DFT results

| Formula | Space group | Case | Functional | Remark | Result |
|---|---|---|---|---|---|
| CdV4GaC2 | P-6m2 | - | N12 | - | volume 12.2 Å3/atom |
| PdRuP | F-43m, no. 216 | - | DFT-PBEsol | without LO-TO splitting | highest optical phonon frequency at Γ 334 1/cm |
| Fe4Ir | I4/m | - | HISS | - | volume 12.8 Å3/atom |
| PtYSb | F-43m, no. 216 | - | PET-OMAD-S (machine-learned potential) | - | isotropic shear modulus μ (Hill approximation) 52.58 GPa; E$_{Hill}$ 135.1 GPa; elastic constant C$_{11}$ 170.1 GPa; elastic constant C$_{12}$ 71.87 GPa; elastic constant C$_{44}$ 55.01 GPa; largest normal-mode wavenumber at the simulation cell's Brillouin-zone center 201.2 1/cm |
| In2Al2AsSb3 | P3m1 | - | DFT (r2SCAN) | - | enthalpy of formation -0.28 eV atom⁻¹ |
| ScGe | Cmcm, no. 63 | - | hybrid DFT (HSE06) | without LO-TO splitting | highest optical phonon frequency at Γ 271 1/cm |
| Ga$_{2}$InNAs$_{2}$ | Imm2, no. 44 | applied [100]–[001] shear of +2.25% | DFT-PBEsol | - | theoretical band gap E$_{g}$ 0.00 eV |
| In$_{6}$P$_{3}$As$_{2}$Sb | Pmm2, no. 25 | - | DFT (LDA) | doubtful: it includes the strain energy of another functional's geometry | enthalpy of formation -0.17 eV atom⁻¹ |
| DyYV2O8 | I-4m2 | - | MACE-MPA-0 (machine-learned potential) | - | incompressibility 133 GPa |
| LaErIr2Al | C2 | - | DFT-PBEsol | - | b 8.693 Å; length of lattice vector c 4.090 Å; mass per unit volume 11.57 g/cc; ⟨d$_{NN}$⟩ 2.719 Å; average distance between Er and its 15 nearest neighbours 3.305 Å |
| tetragonal Br2PSbSr4 | I-4m2 | - | DFT (r2SCAN) | - | theoretical band gap E$_{g}$ 1.49 eV |
| InHfMg$_{2}$ | P4/mmm, no. 123 | - | DFT (LDA) | - | average DOS within approximately ±0.2 eV of the Fermi level 0.438 states/eV per atom; average electron speed at the Fermi level 5.020 10⁵ m/s |
| RhZnScO$_{4}$ | Imma, no. 74 | (100) plane strained biaxially by +1.5% | r²SCAN+D3(BJ) | - | E(ε) − E(0) 4.055 meV per atom; average in-plane normal stress (+ tensile, − compressive) 3.856 GPa |
| Zn$_{3}$AgRh$_{2}$ | Cmmm, no. 65 | - | SevenNet-l3i5 (machine-learned potential) | - | enthalpy of formation -0.34 eV atom⁻¹ |
| Mo$_{2}$Ti | Cmcm, no. 63 | - | PET-OMAD-S (machine-learned potential) | without LO-TO splitting | highest optical phonon frequency at Γ 284 1/cm |
| CuPbBi | F-43m | - | DFT (LDA) | - | volume 24.2 Å3/atom |
| Al$_{8}$CuTi$_{2}$ | P4/mmm, no. 123 | - | PBEsol+SOC | - | average DOS within approximately ±0.4 eV of the Fermi level 0.506 states/eV per atom |
| CdIr$_{2}$Ba | R-3m, no. 166 | - | hybrid DFT (HSE06) | - | average DOS within approximately ±0.2 eV of the Fermi level 0.317 states/eV per atom; isotropic shear modulus μ (Hill approximation) 30.17 GPa; E$_{Hill}$ 81.06 GPa; elastic constant C$_{11}$ 223.1 GPa; elastic constant C$_{12}$ 107.8 GPa; elastic constant C$_{13}$ 16.71 GPa |
| MoSi2-type PdTi$_{2}$ | I4/mmm, no. 139 | - | DFT (LDA) | without LO-TO splitting | highest optical phonon frequency at Γ 323 1/cm |
| Ca$_{3}$MgPBiI$_{2}$ | Pm, no. 6 | - | DFT (r2SCAN) | - | mean bond length between the Bi site and its 6 nearest neighbours 3.065 Å |
| TaFeO$_{4}$ | I-4m2, no. 119 | (001) plane strained biaxially by -2.4% | PBEsol+U | - | magnetic moment 0.00 μB per atom |
| Ga2Al2As3Sb | C2 | - | r²SCAN+rVV10 | - | electron effective mass m* 0.13 mₑ |
| Cd4SSe3 | R3m | +2% biaxial strain in the (0001) plane | hybrid DFT (HSE06) | - | lowest zone-center optical phonon frequency (negative if imaginary) 30.83 1/cm |
| NiFeP | P-62m, no. 189 | - | vdW-DF-C09 | - | magnetic moment 0.42 μB per atom |